{"formula": "sodium monosulfide", "sg": "No. 160", "expt.": "Na2S (C1, Fm-3m): density 1.856 g/cm³; Na2S (Fm-3m): cohesive energy 208 kcal/mol (298 K)", "xc": "r2SCAN+rVV10", "volumetric mass density [g/cm³]": 1.96, "formation energy ΔE_cp relative to the most competing phases [meV/atom]": 55, "E_coh [eV atom⁻¹]": 3.00}
{"formula": "LaB2N3", "sg": "No. 189", "xc": "DFT (r2SCAN)", "volumetric mass density [g/cm³]": 4.88, "formation energy ΔE_cp relative to the most competing phases [meV/atom]": 16, "E_coh [eV atom⁻¹]": 6.60}
{"formula": "Cs2AuH", "sg": "No. 123", "xc": "DFT (r2SCAN)", "volumetric mass density [g/cm³]": 5.73, "formation energy ΔE_cp relative to the most competing phases [meV/atom]": 28, "E_coh [eV atom⁻¹]": 2.07}
{"formula": "YCu3Te3", "sg": "No. 148", "expt.": "YCu3Te3 (trigonal, P-3): density 6.4 g/cm³ (pycnometric)", "xc": "r2SCAN+rVV10", "volumetric mass density [g/cm³]": 6.71, "formation energy ΔE_cp relative to the most competing phases [meV/atom]": 45, "E_coh [eV atom⁻¹]": 4.06}
{"formula": "PrTa3O9", "sg": "No. 65", "xc": "DFT (r2SCAN)", "volumetric mass density [g/cm³]": 7.58, "formation energy ΔE_cp relative to the most competing phases [meV/atom]": 14}
{"formula": "GaSe", "sg": "C2/m", "expt.": "GaSe (hexagonal, P63/mmc): density 5.03 g/cm³", "xc": "r2SCAN+rVV10", "volumetric mass density [g/cm³]": 4.74, "formation energy ΔE_cp relative to the most competing phases [meV/atom]": 80, "E_coh [eV atom⁻¹]": 3.46}
{"formula": "Cs2HgTe2", "sg": "Ibam", "xc": "r2SCAN+rVV10", "volumetric mass density [g/cm³]": 5.31, "E_coh [eV atom⁻¹]": 2.42}
{"formula": "Hf2TiN2Cl2", "sg": "No. 160", "xc": "r2SCAN+rVV10", "volumetric mass density [g/cm³]": 8.11, "formation energy ΔE_cp relative to the most competing phases [meV/atom]": 101, "E_coh [eV atom⁻¹]": 6.24, "N(E_F) [per eV per atom]": 0.25}